Computed values

[rev-vdW-DF2//r2SCAN+rVV10] clean Ru(0001), reaction HfCp(OMe)3 → C8H13HfO3* + H* (by C-H scission; HfCp(OMe)3 = (cyclopentadienyl)trimethoxohafnium) at a full inhibitor layer of acetylacetone (enol) (bound by Hacac → C5H7O2* + ½ H2; 2.5 per nm²), less one molecule per cell,, 1.57 nm² periodic slab model (remark: not checked against measurements; an unconfirmed saddle; other bonds change too): ETS − E(separated reactants) = -0.20 eV, energy barrier with respect to the adsorbed state = 0.59 eV, change in transition-state energy on inhibition, inhibited minus uninhibited, most favourable site on each surface = 1.64 eV
[rev-vdW-DF2//r2SCAN+rVV10] bare Cu(111), reaction Hf(NMe2)4 → Hf(NMe2)3* + NMe2* (Hf(NMe2)4 = tetrakis(dimethylamido)hafnium) at a full inhibitor layer of acetic acid (bound by AcOH → C2H3O2* + ½ H2; 6.7 per nm²), less one molecule per cell,, 1.48 nm² cell (remark: not checked against measurements; the inhibitors move aside, over an unknown barrier): ETS − E(separated reactants) = 0.23 eV, energy barrier with respect to the adsorbed state = 0.83 eV, reaction energy from the separated reactants to the adsorbed products = -0.12 eV
[r2SCAN+rVV10] amorphous SiO2 with 4.1 OH per nm², reaction O-H* + HfCl4 → O-HfCl3* + HCl at a full inhibitor layer of butanoic acid (bound by nPrCOOH + OH* → C4H7O2* + H2O; 3.4 per nm²), 1.45 nm² cell (remark: not checked against measurements; from a constrained structure, not a true saddle; one patch of a glass that a learned potential made; the slab has a lower form): ETS − E(separated reactants) = 0.33 eV, energy barrier with respect to the adsorbed state = 1.98 eV, change in transition-state energy on inhibition, inhibited minus uninhibited, most favourable site on each surface = 1.06 eV
[rev-vdW-DF2//r2SCAN+rVV10] a-Si₃N₄ with an areal density of 4.3 per nm² for NH₂ and 4.3 per nm² for NH, reaction [C2F3O2]* + Hf(NMe2)4 → NMe2* + [C2F3O2]Hf(NMe2)3 (Hf(NMe2)4 = tetrakis(dimethylamido)hafnium) at a full inhibitor layer of CF3COOH (bound by CF3COOH + NH2* → C2O2F3* + NH3; 3.4 per nm²), less one molecule per cell,, 1.16 nm² periodic slab model (remark: not checked against measurements; an unconfirmed saddle; its edge-sharing tetrahedra may be unusually reactive; one patch of a glass that a learned potential made; the slab has a lower form): ETS − E(separated reactants) = 1.54 eV, energy barrier with respect to the adsorbed state = 2.21 eV
[r2SCAN+rVV10] bare W(110), reaction Hf(NEtMe)4 → Hf(NEtMe)3* + NEtMe* (Hf(NEtMe)4 = tetrakis(ethylmethylamido)hafnium) at a full inhibitor layer of pyridine (bound by pyridine → C5H4N* + ½ H2; 4.7 per nm²), less one molecule per cell,, 1.48 nm² cell (remark: not checked against measurements; from a constrained structure, not a true saddle): ETS − E(separated reactants) = 2.34 eV, energy barrier with respect to the adsorbed state = 3.48 eV, change in transition-state energy on inhibition, inhibited minus uninhibited, most favourable site on each surface = 5.61 eV
[ωB97M-V//r2SCAN+rVV10] amorphous HfO₂ with 6.7 OH per 100 Å² of surface, reaction HfCl4 → HfCl3* + Cl* at a full inhibitor layer of hexanethiol (bound by HexSH + OH* → C6H13S* + H2O; 4.2 per nm²), less one molecule per cell,, 1.19 nm² periodic slab model (remark: not checked against measurements; an unconfirmed saddle; one patch of a glass that a learned potential made): ETS − E(separated reactants) = -1.22 eV, energy barrier with respect to the adsorbed state = 1.06 eV, change in transition-state energy on inhibition, inhibited minus uninhibited, most favourable site on each surface = 1.32 eV
[r2SCAN+rVV10] amorphous Al₂O₃ with 7.2 OH per 100 Å² of surface, reaction O-H* + MoCl5 → O-MoCl4* + HCl at a full inhibitor layer of bis(dimethylamino)dimethylsilane (bound by SiMe2(NMe2)2 + H* → SiC4H12N* + C2H7N; 1.8 per nm²), 1.11 nm² periodic slab model (remark: not checked against measurements; one patch of a glass that a learned potential made; the slab has a lower form; the top may be a constrained point on the way into the layer): ETS − E(separated reactants) = -0.47 eV, change in transition-state energy on inhibition, inhibited minus uninhibited, most favourable site on each surface = 0.85 eV